Calculated properties

Compound	Space group	Case	Method	Remark	Limiting driving force for water splitting at pH 7 on the most stable surface (G0W0) [eV]
RbPb2I5 (001) surface	I4/mcm	against: water	band alignment in G0W0 (on r2SCAN's bands)	about 1.3 eV less on a face of like energy	1.00